Computed values

crystal, symmetry, system, theory, remark, Bader charge of the C atom in charge state +6 [e], Bader charge of the C atom in charge state +5 [e], Bader charge of the C atom in charge state +4 [e], Bader charge of the C atom in charge state -1 [e], Bader charge of the C atom in charge state -2 [e]
rhombohedral bismuth triselenide, R-3m, "substitutional C impurity at the Se site (C_Se), on the 6c site with 3 Bi neighbours at a mean 2.85 Å", r2SCAN+rVV10, this charge state isn't settled, -0.59, -0.64, -0.64, -1.04, -1.26